DFT results

zinc-blende Si0.5Ge0.5 (space group F-43m), manganese-on-silicon substitution (MnSi), an ordered alloy, charge +1, spin 1, about Td symmetry, nucleus: Ge with 3 Si at 2.39 Å and 1 Mn at 2.51 Å, 2.51 Å from the atom with the most spin, mean of 4 alike by DD-PBE0 on HSE06 geometries (remark: may be spin-contaminated; the isotropic part lacks core polarization) -> isotropic ⁷³Ge hyperfine constant 14.0 MHz, uniaxial part (A∥ − A_iso)/2 of the Ge-73 hyperfine tensor 4.57 MHz
Ge (germanium), chromium interstitial defect (Cr_i), at the measured lattice, charge +1, spin 5/2, about Td symmetry, nucleus: Ge with 4 Ge at 2.43 to 2.51 Å and 1 Cr at 2.58 Å, 2.58 Å from the atom with the most spin, mean of 4 alike by DD-PBE0 on HSE06 geometries (remark: the isotropic part lacks core polarization) -> isotropic ⁷³Ge hyperfine constant 2.71 MHz, uniaxial part (A∥ − A_iso)/2 of the Ge-73 hyperfine tensor 0.36 MHz
α-quartz germanium dioxide, missing oxygen atom neighboring an yttrium-on-germanium substitution (VO–YGe), charge 0, spin 1/2, about C1 symmetry, nucleus: Ge with 3 O at 1.77 to 1.82 Å, with the most spin by r²SCAN on HSE06 geometries (remark: this charge is never the stable one; the isotropic part lacks core polarization) -> isotropic ⁷³Ge hyperfine constant -683 MHz, uniaxial part (A∥ − A_iso)/2 of the Ge-73 hyperfine tensor -20.0 MHz